Simulation summary

crystal & space group & functional & remark & result \\
\hline
Ga4B6O15 & R3 & r²SCAN & - & powder d 1.05 pm/V; largest d with pump and harmonic polarised alike 1.30 pm/V; Miller ratio 0.188 pm/V \\
Na3Fe2S4 & Pnma & r²SCAN & - & mean phonon frequency (Na) 142 cm-1; mean phonon frequency (Fe) 200 cm-1; mean phonon frequency (S) 220 cm-1 \\
CuZnW2O8 & P1 & r2SCAN and HSE06 & signs depend on the cell's orientation & piezoelectric stress coefficient (e11) -0.47 C/m²; piezoelectric stress coefficient (e12) -0.10 C/m²; piezoelectric stress coefficient (e13) -0.45 C/m²; piezoelectric stress coefficient (e14) -0.54 C/m²; piezoelectric stress coefficient (e15) -0.38 C/m²; piezoelectric stress coefficient (e16) -0.05 C/m² \\
BeCN2 & I-42d & r²SCAN & signs depend on the cell's orientation & ions' part of the Pockels coefficient (r41) -0.70 pm/V; ions' part of the Pockels coefficient (r63) -0.47 pm/V \\